With r2SCAN+rVV10, we obtain for triclinic C₁₆H₈Cl₂N₆NiO₄ in P1̄, No. 2 a spin splitting between the valence band edges of 0.08 eV and an absolute difference between majority- and minority-spin CBM energies of 0.00 eV. With r2SCAN+U, we obtain for rhombohedral TlZn₂PuCl₈ in R3̄, No. 148 a spin splitting between the valence band edges of 0.68 eV and an absolute difference between majority- and minority-spin CBM energies of 1.67 eV.